{"compound": "gaseous InCl2(hfac)", "system": "name: dichloro(hexafluoroacetylacetonato)indium", "method": "ωB97X-D3(BJ)", "distance from central In to ligand Cl [Å]": 2.286, "distance from central In to ligand O [Å]": 2.119, "Cl–In–Cl interatomic angle [°]": 128, "Cl-In-O bond angle (min.) [°]": 108, "θ_max(Cl–In–O) [°]": 109, "O–In–O interatomic angle [°]": 86}